Computed values

[r2SCAN meta-GGA] Fe5C2 [C2/c], (311) surface: surface energy σ = 2.2 J/m^2
[HSE06 hybrid DFT] tetragonal ordered Cd0.2Zn0.8O [I-4m2]: calculated E_g = 1.9 eV
[G0W0 with spin-orbit coupling] rhombohedral ordered Cd0.8Zn0.2Te [R3m]: calculated E_g = 1.5 eV; vs experimental value: Cd0.8Zn0.2Te (alloy, F-43m): optical gap 1.57 eV (300 K, transmission cut-on energy, optical transmission)
[HSE06 hybrid DFT] Zr3RhO [Cmcm]: net magnetic moment μ = 0.0 Bohr magnetons per atom